{"compound": "zinc-blende GaP", "space_group": "F-43m", "system": "interstitial Al", "method": "HSE06", "remark": "the guest may have taken a host atom's site", "distance from the Al atom to its nearest neighbour, P (charge +1) [Å]": 2.31}
{"compound": "zincblende InP", "space_group": "F-43m", "system": "Al interstitial (Alᵢ)", "method": "DD-RSH-CAM", "distance from the Al atom to its nearest neighbour, P (charge +3) [Å]": 2.42, "distance from the Al atom to its nearest neighbour, P (charge +1) [Å]": 2.44}
{"compound": "In4AsP3", "space_group": "P-43m", "system": "interstitial Al, an ordered alloy", "method": "DD-RSH-CAM", "distance from the Al atom to its nearest neighbour, P (charge +3) [Å]": 2.43, "distance from the Al atom to its nearest neighbour, P (charge +2) [Å]": 2.46, "distance from the Al atom to its nearest neighbour, P (charge +1) [Å]": 2.49}